When Mg$_{2}$CoIn in #63 is calculated with r²SCAN, the relative change in magnetic moment per unit volumetric strain, (dM/M)/(dV/V) is 1.32 and the K is 54.6 GPa.

We ran r²SCAN on Sr$_{6}$ON$_{2}$F$_{3}$ in #12 and found that its relative change in magnetic moment per unit volumetric strain, (dM/M)/(dV/V) is -0.05 and its K is 55.0 GPa.

We ran r²SCAN on SrRu$_{3}$O$_{12}$ in #161 and found that its relative change in magnetic moment per unit volumetric strain, (dM/M)/(dV/V) is 0.03 and its K is 12.0 GPa.

When Mg$_{2}$RuO$_{4}$ in #91 is calculated with r²SCAN, the relative change in magnetic moment per unit volumetric strain, (dM/M)/(dV/V) is 0.06 and the K is 164 GPa.

We ran r²SCAN+rVV10 on La$_{3}$Y$_{2}$Bi$_{3}$ in #193 and found that its relative change in magnetic moment per unit volumetric strain, (dM/M)/(dV/V) is 4.34 and its K is 53.4 GPa.

When Ba4Mg3In2 in C2/m is calculated with r²SCAN, the relative change in magnetic moment per unit volumetric strain, (dM/M)/(dV/V) is 0.82 and the K is 16.3 GPa.

When Ti$_{5}$TaC$_{4}$ in #12 is calculated with r²SCAN, the relative change in magnetic moment per unit volumetric strain, (dM/M)/(dV/V) is 0.08 and the K is 196 GPa.

We ran r²SCAN on Mo5Mn5Si6 in Amm2 and found that its relative change in magnetic moment per unit volumetric strain, (dM/M)/(dV/V) is 1.68 and its K is 184 GPa.